First-principles data

formula & case & theory & remark & result \\
\hline
amorphous In-Zn-O with In:Zn = 1:2 & O atom (bonded to 4 In; 3.52 Å from the defect) at interstitial H (charge +1; as a hydroxyl; nearest metals Zn at 2.3 Å, Zn at 2.4 Å, In at 2.5 Å, Zn at 2.5 Å and Zn at 2.6 Å) & r²SCAN & such values missed their lab check; a learned potential made the glass & ¹⁷O quadrupole coupling constant (C_Q) 1.47 MHz; η$_Q$ 0.71 \\
amorphous In-Ga-O with In:Ga = 2:1 & O atom (bonded to 1 In and 2 Ga; 2.89 Å from the defect) at interstitial H (charge -1; as H on metal; nearest metals Ga at 1.6 Å, In at 2.5 Å, In at 2.8 Å, In at 3.0 Å and Ga at 3.2 Å) & r²SCAN & such values missed their lab check; a learned potential made the glass; usually not the lowest form at this charge & ¹⁷O quadrupole coupling constant (C_Q) 5.30 MHz; η$_Q$ 0.13 \\
amorphous Ga-Zn oxide (Ga:Zn = 1:2) & O atom (bonded to 3 Ga; 3.62 Å from the defect) at an O vacancy (charge +2; the missing O was bonded to 1 Ga and 2 Zn; nearest metals Zn at 2.0 Å, Ga at 2.0 Å, Zn at 2.2 Å, Ga at 3.2 Å and Zn at 3.2 Å) & HSE06 on r2SCAN geometries & such values missed their lab check; a learned potential made the glass; includes a lasting rearrangement of the glass & ¹⁷O quadrupole coupling constant (C_Q) 5.49 MHz \\
amorphous Ga-Zn oxide (Ga:Zn = 5:1) & O atom (bonded to 2 Ga and 2 Zn; to 1 Ga and 2 Zn without the defect; 3.89 Å from the defect) at an O vacancy holding two H (charge +2; as one H on metal and a hydroxyl; the missing O was bonded to 3 Ga; nearest metals Ga at 1.6 Å, Ga at 2.6 Å, Ga at 3.0 Å, Ga at 3.3 Å and Ga at 3.3 Å) & LAK on r2SCAN geometries & such values missed their lab check; a learned potential made the glass & ¹⁷O quadrupole coupling constant (C_Q) 4.51 MHz \\
amorphous In-Ga-O with In:Ga = 1:5 & O atom (bonded to 1 In and 2 Ga; 2.34 Å from the defect) at interstitial H (charge +1; as a hydroxyl; nearest metals Ga at 2.4 Å, Ga at 2.5 Å, Ga at 2.6 Å, Ga at 3.0 Å and Ga at 3.4 Å) & r²SCAN & such values missed their lab check; a learned potential made the glass & ¹⁷O quadrupole coupling constant (C_Q) 6.11 MHz; η$_Q$ 0.13 \\
amorphous In-Ga-O with In:Ga = 1:2 & O atom (bonded to 1 In and 2 Ga; 2.34 Å from the defect) at an O vacancy holding two H (charge +2; as one H on metal and a hydroxyl; the missing O was bonded to 1 In and 2 Ga; nearest metals Ga at 1.9 Å, In at 2.2 Å, Ga at 2.5 Å, Ga at 2.8 Å and Ga at 3.6 Å) & LAK on r2SCAN geometries & such values missed their lab check; a learned potential made the glass & ¹⁷O quadrupole coupling constant (C_Q) 5.19 MHz \\
Ga$_2$O$_3$ in the amorphous phase & O atom (bonded to 3 Ga at 1.83 to 1.91 Å), quenched structure 8, no defects & HSE06 on r2SCAN geometries & such values missed their lab check; a learned potential made the glass & ¹⁷O quadrupole coupling constant (C_Q) 5.96 MHz \\
amorphous In-Ga-Zn oxide (In:Ga:Zn = 1:2:1) & O atom (bonded to 2 Ga and 1 Zn at 1.84 to 1.97 Å), defect-free, quenched sample 6 & HSE06 on r2SCAN geometries & such values missed their lab check; a learned potential made the glass & ¹⁷O quadrupole coupling constant (C_Q) 5.23 MHz \\